Computed values

1. Ti(HCl)CpNCl2 adsorbed on N/Ti-terminated TiN(100): rev-vdW-DF2 (remark: some starts fell apart, so it may be short-lived) length of the longest C-C bond within the adsorbed species 1.47 Å, internal Ti-H bond length of the adsorbate 2.04 Å, length of the longest Ti-Cl bond within the adsorbed species 2.92 Å, internal Cl-H bond length of the adsorbate 1.31 Å, internal Ti-N bond length of the adsorbate 1.76 Å
2. Co(Me-amd)2 adsorbed on Co/Si-terminated CoSi(100) precovered with 10.2 H per nm², 1.56 nm² cell, Me-amd: N,N'-dimethylacetamidinate: rev-vdW-DF2 length of the longest C-C bond within the adsorbed species 1.51 Å
3. CH3CH2CH2CH3 on Al-terminated Ni2Al3(10-11): rev-vdW-DF2 length of the longest C-C bond within the adsorbed species 1.53 Å
4. Hf(CpH)CpCl adsorbed on Hf/N-terminated HfN(100): rev-vdW-DF2 length of the longest C-C bond within the adsorbed species 1.55 Å, internal Hf-Cl bond length of the adsorbate 2.56 Å